Calculated properties

We ran PBE on ordered Si<sub>2.5</sub>Ge<sub>0.5</sub>C<sub>2</sub> (I-4) (+0.5% equibiaxial strain in (001)) and found that its lattice parameter a is 7.308 Å, its c is 4.610 Å, its density is 3.522 g/cm^3, its mean distance to the closest neighbouring atom is 1.965 Å, its shortest Ge–neighbor distance in the first coordination shell is 2.273 Å and its longest Ge–neighbour distance in the first coordination sphere is 2.273 Å.
We ran LDA on Pt3NiGe2Si2 (Pm) (-1.5% biaxial strain in the (001) plane) and found that its DOS near E<sub>F</sub> (about ±0.2 eV) is 0.289 states/eV per atom.